| compound | symmetry | case | functional | result | experiment |
|---|---|---|---|---|---|
| Mo3InS3 | P6_3/m, No. 176 | - | r2SCAN+rVV10 | density 5.93 g/cm^3; energy above the convex hull of competing phases 41 meV per atom; E_coh 4.87 eV/atom | - |
| ReAl2 | Fddd | - | r²SCAN | density 9.27 g/cm^3; energy above the convex hull of competing phases 58 meV per atom; E_coh 5.18 eV/atom; D(EF) 0.68 per eV per atom | - |
| Lu31AlO32(O2)16 | Cm | - | r²SCAN | density 9.33 g/cm^3; energy above the convex hull of competing phases 47 meV per atom; E_coh 6.49 eV/atom | - |
| Nb3Se2 | I4/mmm | - | r2SCAN+rVV10 | density 7.42 g/cm^3; energy above the convex hull of competing phases 22 meV per atom; E_coh 5.87 eV/atom; D(EF) 0.37 per eV per atom | - |
| 2H-copper aluminum dioxide | - | - | GGA-PBEsol | density 5.13 g/cm^3; energy above the convex hull of competing phases -25 meV per atom | CuAlO2 (rhombohedral, R-3m): density = 5.104 g/cm³ (X-ray) |
| SrSc4O6 | Cmcm | - | r²SCAN | density 4.55 g/cm^3; energy above the convex hull of competing phases 78 meV per atom; E_coh 6.61 eV/atom; D(EF) 0.33 per eV per atom | - |
| thenardite (Na2SO4) | Fddd | - | r²SCAN | density 2.70 g/cm^3; energy above the convex hull of competing phases -145 meV per atom; E_coh 4.32 eV/atom | density = 2.664 g/cm³ (thenardite), cohesive energy = 2877.2 kJ/mol (enthalpy of atomisation at 298.15 K) |
| MgPd3 | I4/mmm | - | BEEF-vdW | density 8.85 g/cm^3; D(EF) 0.98 per eV per atom | - |
| Sc5As3 | Pnma, No. 62 | - | r2SCAN+rVV10 | density 4.76 g/cm^3; energy above the convex hull of competing phases -7 meV per atom; E_coh 5.05 eV/atom; D(EF) 0.70 per eV per atom | - |
| Pd18Ge9F | P3, No. 143 | non-spin-polarized | r²SCAN | density 10.21 g/cm^3; E_coh 4.45 eV/atom; D(EF) 0.307 per eV per atom | - |
| Ru2Eu5O12 | C2/m, No. 12 | - | r²SCAN | density 7.30 g/cm^3; energy above the convex hull of competing phases -6 meV per atom; E_coh 5.57 eV/atom | - |
| Co6C13O12S2 | Cc, No. 9 | - | r2SCAN+rVV10 | density 2.55 g/cm^3; energy above the convex hull of competing phases 365 meV per atom; E_coh 5.73 eV/atom | - |
| CuSc2Si | P2_1/m, No. 11 | - | r²SCAN | density 4.18 g/cm^3; energy above the convex hull of competing phases 111 meV per atom; E_coh 4.66 eV/atom; D(EF) 0.54 per eV per atom | - |
| α-aluminium oxide hydroxide | - | - | r²SCAN | density 3.38 g/cm^3; energy above the convex hull of competing phases -21 meV per atom; E_coh 5.40 eV/atom | density = 3.44 g/cm³ (diaspore, single crystal) |
| PdTb2BaO5 | P4/mbm, No. 127 | - | r²SCAN | density 8.48 g/cm^3; energy above the convex hull of competing phases -21 meV per atom | - |
| gallium sesquitelluride | Cc, No. 9 | - | r²SCAN | density 5.41 g/cm^3; energy above the convex hull of competing phases -3 meV per atom; E_coh 2.90 eV/atom | Ga2Te3 (F-43m): cohesive energy = 3.04 eV per atom (heats of formation); Ga2Te3 (α, F-43m): density = 5.57 g/cm³ (300 K) |
| barium bismuth tantalate | Cmc2_1, No. 36 | - | r²SCAN | density 8.82 g/cm^3; energy above the convex hull of competing phases -1 meV per atom; E_coh 5.98 eV/atom | - |
| VAl5 | P6322 | - | r²SCAN | density 3.41 g/cm^3; energy above the convex hull of competing phases 50 meV per atom; E_coh 3.95 eV/atom; D(EF) 0.47 per eV per atom | - |
| IrMgO4 | P2/c, No. 13 | - | r²SCAN | density 7.18 g/cm^3; energy above the convex hull of competing phases 51 meV per atom; E_coh 4.82 eV/atom | - |
| PtBa | P6_3/mmc, No. 194 | - | r2SCAN+rVV10 | density 9.24 g/cm^3; energy above the convex hull of competing phases -31 meV per atom; E_coh 5.03 eV/atom; D(EF) 0.24 per eV per atom | - |
| Co8Fe | I4/mmm, No. 139 | - | r²SCAN | density 8.88 g/cm^3; energy above the convex hull of competing phases 44 meV per atom; E_coh 4.73 eV/atom; D(EF) 0.72 per eV per atom | - |
| ZrMnGe2 | P1 | no spin | r²SCAN | density 7.80 g/cm^3; E_coh 4.51 eV/atom; D(EF) 0.777 per eV per atom | - |
| IrSr2Si | R3m, No. 160 | - | r²SCAN | density 5.23 g/cm^3; energy above the convex hull of competing phases 3 meV per atom; D(EF) 0.80 per eV per atom | - |
| Al4Mn13Bi2Ge2O28 | C2/m, No. 12 | - | r2SCAN+U | density 5.16 g/cm^3; energy above the convex hull of competing phases 69 meV per atom | - |